First-principles data

Hf2SnGeO8 in I-4m2, No. 119 / GGA-PBEsol / E_mix (ref. HfGeO4 and HfSnO4, both I41/amd): 11.19 meV atom⁻¹ / Voigt–Reuss–Hill shear modulus: 65.31 GPa / VRH Young's modulus: 177.2 GPa / highest Γ-point phonon frequency of the simulation cell: 866.0 cm^-1 / Poisson's ratio (Voigt–Reuss–Hill average): 0.356 / polycrystalline longitudinal elastic wave velocity vl: 6.172 km s⁻¹